Calculated properties

Task: estimate the MS2 result for MgIrAgAl (space group F-43m, No. 216).
Answer: volume 15 Å³/atom